DFT results

LaNiBP (P4/nmm) | MACE-MPA-0 (machine-learned potential) | K0 100 GPa
In₂AlP₂As (P3m1), Ge_{Al} defect, 1 of 4 replaced | HSEsol (remark: doubtful) | net spin magnetisation per cell 0.000 Bohr magnetons | maximum local spin moment 0.000 Bohr magnetons